compound, symmetry, system, method, remark, result, experiment
IrAsO4, I41md, -, PBEsol, -, crystallographic density D_x 8.831 g/cm3; mean distance to the closest neighbouring atom 1.920 Å; lattice parameter a 6.397 Å; unit cell dimension c 6.087 Å; average nearest-neighbor distance at the 6-coordinate Ir site 1.993 Å, -
ordered Mg₀.₈Cd₀.₂O, #12, -, HSE06, doubtful: it includes the strain energy of another functional's geometry, E_f -2.43 eV atom⁻¹, -
RbKO2, C2/c, +0.75% uniaxial strain along [001], HSE06, without LO-TO splitting, maximum zone-center phonon frequency (no LO-TO splitting) 887 cm⁻¹, -
GaAl3SbAs3, Pmm2, -, HSE06, doubtful, directional harmonic mean hole mass ⟨1/m_h*⟩⁻¹ 0.326 m_0, -
LaHCl2, R3m, -, SCAN, -, theoretical E_g 4.84 eV, -
ScGa2AlO6, R-3, -, r2SCAN, -, lowest optical phonon frequency at Γ (imaginary shown as negative) 140.3 cm⁻¹, -
ordered AlAs₀.₂Sb₀.₈, #8, -, LDA, -, average electron effective mass 0.32 m_0, -
Mg₂PtSiSr, #107, -, PBEsol, -, DOS within ~0.2 eV of E_F 0.429 states/eV per atom; G_H 28.90 GPa; Young's modulus (Voigt–Reuss–Hill average) 75.32 GPa; elastic stiffness c11 102.6 GPa; elastic stiffness c12 28.84 GPa; elastic stiffness c13 52.22 GPa, -
Al₆NbTi, #65, -, PBEsol, -, resistivity ρ at 300 K 15.2 μΩ-cm, -
stannite-type Cu₂HgS₄Sn, -, (001) in-plane biaxial strain of +1.5%, LDA, -, average volume per atom 20.7 Å3/atom, -
LiSr2AgAs2, P-6m2, -, r2SCAN+D4, -, directional harmonic mean hole mass ⟨1/m_h*⟩⁻¹ 0.115 m_0, -
LiFeO₂ (lithium iron(III) oxide), #12, -, PBEsol, -, largest on-site spin moment 0.953 Bohr magnetons, "LiFeO2 (tetragonal, I41/amd): ordered moment 4.5 μB (for Fe, 77 K)"
chalcopyrite copper gallium telluride, #122, -, r2SCAN, without LO-TO splitting, maximum zone-center phonon frequency (no LO-TO splitting) 205 cm⁻¹, -
TiAuIn2, P4/mmm, -3.6% uniaxial strain along [001], r2SCAN, -, average volume per atom 19.0 Å3/atom, -
BiCuSn, #216, -, PBEsol, -, average volume per atom 23.7 Å3/atom, -
AgNaTe, #67, -, TM, -, average electron effective mass 0.40 m_0, -
AgGe₂H₆Na, #6, -, PBEsol, -, polycrystalline transverse sound velocity 1.362 km/s; θ_D^el 188.2 K, -
GeVW, #129, -, MACE-MPA-0 (machine-learned potential), -, average volume per atom 14.2 Å3/atom, -
As₂BaSrZn, #36, -, HSE06, -, theoretical E_g 1.10 eV, -
CdSTe₂Zn₂, #21, -, r2SCAN, -, lowest optical phonon frequency at Γ (imaginary shown as negative) 24.16 cm⁻¹, -
NbSiTa₂, #40, (010) in-plane biaxial strain of -0.5%, r2SCAN, -, largest Nb–ligand distance in the first coordination shell 3.140 Å; ε_⊥ (normal to the (010) plane) 0.483 %, -
RbScF2Cl2, P4/mmm, -, PBEsol, -, mean high-frequency relative permittivity 2.739; n_∞ (orientational average) 1.655; Δn (n_e − n_o) 0.144, -
Nb2Ta, C2/m, -, PBEsol, doubtful: it relaxed to a cell whose proportions differ from the given one's by over 8%, DOS within ~0.2 eV of E_F 1.416 states/eV per atom; Fermi-surface average of v_F 4.711 10⁵ m/s; G_H 45.15 GPa; Young's modulus (Voigt–Reuss–Hill average) 125.5 GPa; elastic stiffness c11 277.6 GPa; elastic stiffness c12 145.8 GPa, -
Br₅Na₂STa, #107, -, TASK, doubtful, average electron effective mass 1.33 m_0, -